Calculated properties

reaction [NbOF₃(H₂O)₂](aq) ⇌ [NbOF₃(OH)(H₂O)]⁻(aq) + H⁺(aq) | ωB97M-V/SMD//B3LYP-D4 with 12 explicit outer waters (remark: this method missed its lab check; the method's mean absolute error on like measurements is 1.6 log units) | acidity constant pK_a at 25 °C: 2.7 | standard Gibbs free energy change for the reaction at 25 °C: 15.2 kJ mol⁻¹
Si(100)-(2×1) with two F atoms per dimer, one at each end, surface F atom (bonded to Si, and to Zr of the adsorbate; level with the adsorbate-free surface's top heavy atom; one of 2 alike) beside reacted ZrCl4 (split into Cl3FZr (with F from the slab, on F) and Cl (on Si)), θ = 0.85 nm⁻² | r²SCAN+rVV10 (remark: other products may be lower) | length of the F–Si bond: 1.63 angstrom | surface–adsorbate F–Zr bond length: 2.63 angstrom
gas-phase dissociative electron attachment e⁻ + GeMe(NH2) → GeMe⁻ + NH2 | ωB97M-V//ωB97X-D3(BJ) (remark: not checked against measurements) | thermodynamic threshold (T = 0 K): 3.05 eV
the transition state for diffusion of C into the Si-terminated NiSi2(111) surface, 2.0 C atoms/nm², between its most stable site up to 2.58 Å deep and that 2.58 to 5.16 Å deep | rev-vdW-DF2 | signed vertical distance of C above the clean slab's top atoms: -3.27 angstrom | C–Si NN distance: 1.83 angstrom | C–Ni NN distance: 1.91 angstrom | AIM atomic charge q_C: -2.12 e